r²SCAN predicts that a neutral Sc antisite on the Mg site (ScMg) (site 1 of 3) in CaMg5Sc4 (space group P4/mmm, tetragonal) (40-atom cell) has a mean outward relaxation of the nearest neighbours around the defect of 0.006 angstrom and a largest displacement magnitude among host-lattice atoms of 0.023 angstrom.
GGA-PBEsol gives the (10-10) surface of LiTl2TiCl6 (space group R-3) (4.0 Å film) a largest single-site spin moment (m_max) of 0.783 μB.
MACE-MPA-0 (machine-learned potential) gives Cs2TaBr6 (space group Fm-3m, cubic) (remark: without LO-TO splitting) a maximum zone-center phonon frequency (no LO-TO splitting) of 189 1/cm.
DFT-LDA predicts that WCo2Ni(100) surface (space group I-4m2, tetragonal) (7.1 Å film) has a magnetic moment per atom of 0.31 μ_B/atom.
r²SCAN+rVV10 gives the (001) surface of Pb2STe (space group C2/m) (21.5 Å film) a VBM depth below vacuum of 4.26 eV.
HSE gives an O atom occupying a N lattice site (ON) in anti-ReO3-type trisodium nitride (1 in 8) a density of states within about 0.4 eV of the Fermi energy of 0.077 states/eV per atom.
r²SCAN+D3(BJ)-ATM gives a vanadium atom occupying an In lattice site in cadmium indium oxide (space group I4_1/amd, tetragonal) (1 in 8) (remark: doubtful: the moment doesn't fit the electron count, so bands are partly filled on this k-mesh) a net spin magnetization integrated over the cell of 1.889 μB and a largest single-site spin moment (m_max) of 1.568 μB.
r²SCAN+SOC predicts that Mo4BSi(101) surface (space group P4/mcc, tetragonal) (9.2 Å film) has a work function φ of 4.21 eV.
r²SCAN gives Sr2TiPtO6(100) surface (space group I4/m, tetragonal) (5.5 Å film) a VBM depth below vacuum of 4.92 eV.
MS1 predicts that Mo3ReS6Se2 (space group Pmm2, orthorhombic) has a density of states within about 0.4 eV of the Fermi energy of 0.270 states/eV per atom.
GGA-PBEsol gives a neutral Hf-on-Al antisite in Hf3PdNiAuAl3 (space group P3) (27-atom cell, from the pure elements) an energy of formation of 1.50 eV.
r²SCAN gives Cl substituting for Se (site 2 of 4) in Ta2WMoSe8 (space group P-6m2) (1 in 32) (remark: doubtful: it includes the strain energy of another functional's geometry) a substitutional energy of 0.63 eV.
r²SCAN+rVV10 gives a Bi atom occupying a Mo lattice site (BiMo) in HfMoO4 (space group I4_1/amd, tetragonal) (1 in 4) a calculated largest energy gap near the Fermi level of 1.127 eV and a calculated electronic gap between occupied and empty levels of 0.000 eV.
GGA-PBEsol predicts that the (100) surface of In5As2Sb3 (space group C2/m) (11.9 Å film) has a height difference between the highest and lowest nuclei in the film of 11.44 angstrom and a shortest interatomic distance of 2.628 angstrom.
GGA-PBEsol predicts that ScZrS(100) surface (space group P4/nmm, tetragonal) (7.2 Å film) has a density of states within about 0.2 eV of the Fermi energy of 1.238 states/eV per atom.
GAM gives a slab model of the (100) surface of Ca2Cu2Ga (about 8 Å thick) a work function φ of 3.04 eV.
r²SCAN+SOC predicts that the (100) surface of LuCu2Si2 (space group I4/mmm) (3.9 Å film) has a surface energy per unit area of 1.71 J m-2.
r²SCAN gives KNa2YI6 (space group R3, rhombohedral) a cell parameter a of 8.063 angstrom and a unit-cell parameter c of 22.23 angstrom.
r²SCAN predicts that a Te atom occupying a Sb lattice site (TeSb) in InGaPSb (space group P3m1, trigonal) (1 in 9) has a cell parameter a of 4.271 angstrom, a unit-cell parameter c of 6.977 angstrom, a ⟨dNN⟩ (dopant site, 4-fold coordination) of 2.796 angstrom and a per-atom volume change ΔV/V0 of 1.242 %.
rVV10 predicts that Ga8Te4Se3S (space group P1, triclinic) has a calculated electronic gap between occupied and empty levels of 0.087 eV.
GGA-PBEsol predicts that UCoGe(010) surface (space group Pnma, orthorhombic) (4.3 Å film) has a calculated energy band gap of 0.00 eV. In the lab, bulk UCoGe (Pnma) shows a band gap of 0 eV (a metal, no gap).
r²SCAN gives the (100) surface of TaNb8 (space group I4/mmm) (19.6 Å film) a density of states within about 0.2 eV of the Fermi energy of 1.190 states/eV per atom.
HSE gives a neutral vacancy on the Y sublattice (VY) in Y2NiAl8 (space group P4/mmm, tetragonal) (33-atom cell) a density of states within about 0.4 eV of the Fermi energy of 0.255 states/eV per atom.
HSE gives the neutral Kr interstitial (Kr(i)) in K2BaThS4 (space group P2/m, monoclinic) (32-atom cell) a calculated largest energy gap near the Fermi level of 3.247 eV and a calculated electronic gap between occupied and empty levels of 3.247 eV.